First-principles data

1. Si(110):F (1 F per top Si), etch step (*Si)(*SiF)2SiF + F2(g) → (*Si)(*SiF)SiF2 + *SiF2 (F2 breaking the Si-Si chain bond), supercell cross-section 1.25 nm²: r²SCAN+rVV10 transition-state Si-F distance, shorter of the two bonds made 2.87 Å, Si···F distance in the TS, longer of the two bonds that form 3.74 Å, TS bond distance of the F–F bond cleaved in the reaction 1.47 Å, TS bond distance of the Si–Si bond cleaved in the reaction 2.38 Å
2. amorphous SiO2 with 1.4 free OH per nm², etch step (*O)SiF3 + HF(g) + NH3(g) → *OH + NH3(g) + SiF4(g) (HF breaking the last Si-O back bond, with NH3 as the proton's relay; once the site has reacted with 2 HF), at the Si that starts bonded to F at 1.56, F at 1.57, F at 1.58 and O at 1.59 Å, whose 1.59 Å bond breaks, 1.45 nm² cell: r²SCAN+rVV10 (remark: one patch of a glass that a learned potential made; one site of one small amorphous model; the saddle covers only a later part of the step; the surface is metastable, as it has a lower form) Si-F distance at the transition state (a bond that the reaction forms) 1.56 Å, N-H distance at the transition state (a bond that the reaction forms) 1.02 Å, O-H distance at the transition state (a bond that the reaction forms) 1.03 Å, fluorine–hydrogen separation in the transition state for the bond that breaks 2.72 Å, nitrogen–hydrogen separation in the transition state for the bond that breaks 1.62 Å, silicon–oxygen separation in the transition state for the bond that breaks 2.63 Å